DFT results

Crystal	Symmetry	Functional	Bulk resistivity at room temperature [μΩ·cm]
intermetallic RuLiZn2	P4/mmm, No. 123	r²SCAN	7.0